Calculated properties

trigonal Ti$_{3}$Mo$_{2}$Si$_{3}$C$_{8}$ (space group P3m1), Ga$_{Si}$ defect (site 1 of 3), 11.1% Ga
functional: DFT-r2SCAN
lattice constant a: 3.195 Å
lattice constant c: 21.88 Å
mean distance from the doped site to its 4 nearest neighbours: 2.065 Å
change in volume per atom: 0.754 %

monoclinic Y$_{6}$ZnTe$_{3}$S$_{2}$ (space group C2/m), I$_{Te}$ defect (site 1 of 2), 1 in 9
functional: DFT-r2SCAN
lattice constant a: 7.146 Å
lattice constant b: 12.35 Å
lattice constant c: 7.457 Å
mean distance from the doped site to its 6 nearest neighbours: 3.206 Å
change in volume per atom: 0.221 %

trigonal NbWSiC$_{3}$ (space group P3m1)
functional: DFT-r2SCAN
lattice constant a: 3.186 Å
lattice constant c: 8.475 Å

orthorhombic CsKC$_{2}$ (space group Pnma)
functional: DFT-HSE06
lattice constant a: 8.288 Å
lattice constant b: 5.921 Å
lattice constant c: 9.002 Å
density: 2.947 g/cm³
mean distance to the nearest neighbour: 2.216 Å
shortest distance between two atoms: 1.257 Å

tetragonal Mn$_{4}$Co$_{5}$Ga (space group P4/mmm), Sn$_{Ga}$ defect, 1 in 4
functional: DFT-PBEsol
lattice constant a: 2.834 Å
lattice constant c: 14.10 Å
mean distance from the doped site to its 8 nearest neighbours: 2.552 Å
change in volume per atom: 1.518 %

tetragonal FeCo$_{4}$Ni$_{4}$ (space group I4/mmm)
functional: DFT-r2SCAN
lattice constant a: 7.386 Å
lattice constant c: 3.543 Å
density: 9.044 g/cm³
mean distance to the nearest neighbour: 2.448 Å
shortest distance between two atoms: 2.445 Å

rhombohedral Hf$_{4}$Ti$_{3}$C$_{3}$N$_{4}$ (space group R3m), Mn$_{Ti}$ defect (site 2 of 3), 11.1% Mn
functional: DFT-r2SCAN
lattice constant a: 3.169 Å
lattice constant c: 53.83 Å
mean distance from the doped site to its 6 nearest neighbours: 2.243 Å
change in volume per atom: 0.509 %

monoclinic In$_{5}$Al$_{3}$P$_{2}$As$_{6}$ (space group Cm), Te$_{P}$ defect (next to 2 Al and 2 In), 1 in 4
functional: DFT-r2SCAN
lattice constant a: 27.41 Å
lattice constant b: 4.213 Å
lattice constant c: 7.321 Å
mean distance from the doped site to its 4 nearest neighbours: 2.816 Å
change in volume per atom: 3.045 %

orthorhombic scandium(III) sulfide (space group Fddd), Sb$_{Sc}$ defect (site 1 of 2), 1 in 16
functional: DFT-HSE06
lattice constant a: 7.425 Å
lattice constant b: 10.48 Å
lattice constant c: 22.28 Å
mean distance from the doped site to its 6 nearest neighbours: 2.689 Å
change in volume per atom: 1.572 %

tetragonal ScAg$_{8}$ (space group I4/mmm)
functional: DFT-r2SCAN
lattice constant a: 8.754 Å
lattice constant c: 4.159 Å
density: 9.461 g/cm³
mean distance to the nearest neighbour: 2.909 Å
shortest distance between two atoms: 2.905 Å

RaPdO3 (space group P63mc), Co substituting for Pd, 1 in 6
functional: DFT-r2SCAN
lattice constant a: 5.861 Å
lattice constant c: 5.218 Å
mean distance from the doped site to its 6 nearest neighbours: 1.979 Å
change in volume per atom: -2.103 %

fergusonite yttrium niobate (space group C2/c), Pd$_{Nb}$ defect, 1 in 8
functional: DFT-HSE06
lattice constant a: 6.950 Å
lattice constant b: 10.95 Å
lattice constant c: 5.043 Å
change in volume per atom: -0.499 %

hexagonal Zr$_{5}$NiSb$_{3}$ (space group P6$_{3}$/mcm), Ta$_{Zr}$ defect (8-fold site), 1 in 20
functional: DFT-r2SCAN
lattice constant a: 8.592 Å
lattice constant c: 5.767 Å
mean distance from the doped site to its 8 nearest neighbours: 2.963 Å
change in volume per atom: -0.810 %

monoclinic Sn$_{3}$Ge$_{5}$ (space group Cm), Al$_{Sn}$ defect (site 3 of 3), 1 in 12
functional: DFT-r2SCAN
lattice constant a: 15.79 Å
lattice constant b: 4.207 Å
lattice constant c: 7.298 Å
mean distance from the doped site to its 4 nearest neighbours: 2.547 Å
change in volume per atom: -1.405 %

monoclinic YCuSe$_{2}$ (space group P2$_{1}$/c), Sr$_{Y}$ defect, 1 in 8
functional: DFT-r2SCAN
lattice constant a: 6.659 Å
lattice constant b: 7.313 Å
lattice constant c: 7.126 Å
mean distance from the doped site to its 11 nearest neighbours: 3.222 Å
change in volume per atom: 1.925 %

triclinic Fe$_{9}$O$_{10}$ (space group P-1)
functional: DFT-r2SCAN
remark: not the ground state
lattice constant a: 5.125 Å
lattice constant b: 6.013 Å
lattice constant c: 6.767 Å

Ti2Te (space group I4/mmm), Pb substituting for Ti, 1 in 18
functional: DFT-r2SCAN
lattice constant a: 3.571 Å
lattice constant c: 8.872 Å
mean distance from the doped site to its 10 nearest neighbours: 3.018 Å
change in volume per atom: 3.340 %

trigonal Ac$_{2}$SeTeH$_{2}$ (space group P-3m1)
functional: DFT-HSE06
lattice constant a: 4.339 Å
lattice constant c: 8.627 Å
density: 7.821 g/cm³
mean distance to the nearest neighbour: 2.771 Å
mean distance from Te to its 12 nearest neighbours: 3.383 Å

tetragonal RhCo (space group I4$_{1}$/amd)
functional: DFT-r2SCAN
lattice constant a: 3.657 Å
lattice constant c: 7.629 Å
density: 10.53 g/cm³
mean distance to the nearest neighbour: 2.586 Å
shortest distance between two atoms: 2.586 Å

tetragonal MgPt$_{2}$Al (space group I4/mmm), In$_{Mg}$ defect, 1 in 8
functional: DFT-r2SCAN
lattice constant a: 4.105 Å
lattice constant c: 7.091 Å
mean distance from the doped site to its 12 nearest neighbours: 2.815 Å
change in volume per atom: 1.185 %

Ga4Al2P3Sb3 (space group Pm)
functional: DFT-r2SCAN
lattice constant a: 7.121 Å
lattice constant b: 4.108 Å
lattice constant c: 10.07 Å

tetragonal SrNi$_{4}$Cu$_{8}$ (space group I4/mmm)
functional: DFT-r2SCAN
lattice constant a: 8.430 Å
lattice constant c: 4.719 Å

tetragonal BaNb$_{7}$O$_{9}$ (space group P4/mmm), Cl$_{O}$ defect (site 1 of 4), 1 in 18
functional: DFT-r2SCAN
lattice constant a: 4.215 Å
lattice constant c: 12.78 Å
mean distance from the doped site to its 2 nearest neighbours: 2.428 Å
change in volume per atom: 3.381 %

orthorhombic CaAgGa$_{3}$ (space group Fmm2)
functional: DFT-r2SCAN
remark: doubtful: the k-mesh, or the interpolation on it, may be too coarse
lattice constant a: 5.828 Å
lattice constant b: 5.830 Å
lattice constant c: 11.70 Å

rhombohedral Ga$_{2}$AlBAs$_{4}$ (space group R3m)
functional: DFT-HSE06
lattice constant a: 3.865 Å
lattice constant c: 38.18 Å
density: 4.811 g/cm³
mean distance to the nearest neighbour: 2.309 Å
shortest distance between two atoms: 2.065 Å

tetragonal Ca$_{2}$Au$_{3}$InAl$_{4}$ (space group P-4m2)
functional: DFT-r2SCAN
lattice constant a: 4.358 Å
lattice constant c: 10.93 Å

cubic Ba$_{3}$GeO$_{5}$ (space group P-43m), Cs$_{Ba}$ defect, 1 in 12
functional: DFT-r2SCAN
lattice constant a: 5.588 Å
mean distance from the doped site to its 6 nearest neighbours: 2.986 Å
change in volume per atom: 0.985 %

Ti3Mn3SiAs2 (space group P-62m)
functional: DFT-r2SCAN
remark: doubtful
lattice constant a: 6.479 Å
lattice constant c: 3.636 Å

rhombohedral SrMg$_{2}$Rh (space group R3m)
functional: DFT-r2SCAN
lattice constant a: 4.615 Å
lattice constant c: 16.89 Å

TiCo2Al3 (space group P4/mmm)
functional: DFT-r2SCAN
lattice constant a: 2.810 Å
lattice constant c: 9.737 Å

YbCo2 (space group Fd-3m), Ti substituting for Yb, 25% Ti
functional: DFT-PBEsol
remark: doubtful
lattice constant a: 6.778 Å
mean distance from the doped site to its 16 nearest neighbours: 2.802 Å

AlB2-type scandium diboride, Ga$_{Sc}$ defect, 5.56% Ga
functional: DFT-r2SCAN
lattice constant a: 3.132 Å
lattice constant c: 3.528 Å
mean distance from the doped site to its 12 nearest neighbours: 2.552 Å
change in volume per atom: -0.612 %